Simulation summary

Within AMSET without the carriers' screening of phonons (r2SCAN's bands fitted to HSE06's, with spin-orbit coupling), Th3P4-type Th3As4 (temperature: 600, bands: hse06, carriers: electrons, doping: 19) is found to have a Seebeck coefficient calculated with AMSET at 600 K and an electron concentration of 10¹⁹ cm⁻³ of -286 uV/K, an n-type PF_max at 600 K calculated with AMSET of 20.3 μW/(cm K²), a peak n-type thermoelectric power factor S²σ at 600 K along the most favorable axis, from AMSET of 20.3 μW/(cm K²), an n-type power factor anisotropy at 600 K (AMSET, best-axis peak over worst-axis value at the same doping) of 1.0 and a maximum figure of merit zT under electron doping at 600 K using an assumed lattice thermal conductivity of 0.74.